B substituting for Si, plus added H, near the SiO2/Si(001) interface in structural model 2 (8.0 Å into the Si from interface 1) was studied in r2SCAN (remark: one site in one model; not checked against measurements), where its energy of passivation with H2 molecules as the source or sink of atoms (E_F midway between the Si VBM and CBM, negative if exothermic) equals 0.57 eV.

Within HISS, an N dangling bond + H, backed by two Si, near the interface of Si3N4 on polar GaN faces (1.8 Å into the amorphous Si3N4 from interface 2, the N face, (000-1), of GaN against Si3N4) (remark: one site in one model; a lower structure may be missing; not checked against measurements) is found to have a passivation reaction energy relative to H2 molecules, with the Fermi level at GaN midgap (negative if exothermic) of -2.35 eV.

the nitrogen vacancy with an added hydrogen atom near the interface of SiO2 deposited on the polar faces of GaN (5.9 Å into the GaN from interface 2, the N face, (000-1), of GaN against SiO2) was studied in r2SCAN (remark: one site in one model; the passivant doesn't stay bonded at the defect; not checked against measurements), where its passivation reaction energy relative to H2 molecules, with the Fermi level at GaN midgap (negative if exothermic) equals 0.26 eV.

an O dangling bond (backed by one Si) with added H near the interface of amorphous SiO2 on monolayer MoS2 (3.4 Å into the amorphous SiO2 from interface 2) was studied in r2SCAN+rVV10 (remark: one site in one model; a lower structure may be missing; the same calculation in HSE06 missed its lab check), where its reaction energy for passivation exchanging atoms with gas-phase H2, Fermi level at mid-gap of monolayer MoS2, exothermic negative equals -2.87 eV.

Within HSE06, C on O's site with added H near the interface of amorphous Al2O3 on β-Ga2O3(-201) (3.4 Å into the β-Ga2O3 from interface 1) (remark: one site in one model; includes a wider rearrangement of the stack; an unsure charge correction; its depth differs with its charge; the passivant doesn't stay bonded at the defect; not checked against measurements) is found to have a passivation reaction energy (negative if exothermic) exchanging atoms with H2 molecules (Fermi level at mid-gap of β-Ga2O3) of -0.39 eV.

an O vacancy with added 2 H near the interface of SiO2 on the polar faces of 4H-SiC (3.1 Å into the amorphous SiO2 from interface 1, the Si face, (0001), of 4H-SiC against SiO2) was studied in HSE06 (remark: one site in one model; its depth differs with its charge; not checked against measurements), where its passivation energy (negative if exothermic) relative to molecular H2, for E_F at the 4H-SiC mid-gap equals -1.37 eV.